Calculations on CaZn₂O₃ (calcium zinc oxide) (No. 156) (at 12 GPa) with GW (G0W0 from PBE) yield a computed minimum vertical band gap of 2.553 eV.